Simulation summary

r2SCAN+D3(BJ)-ATM run on V2Rh2ZnIn (P4mm) finished: energy of mixing from VRhZn and VRhIn in the P4/nmm structure = 52.58 meV/atom
optPBE-vdW run on V4Rh4ZnIn3 (#107) (remark: doubtful: the cell and its end members may not have kept one structure) finished: energy of mixing from VRhZn and VRhIn in the P4/nmm structure = 6.995 meV/atom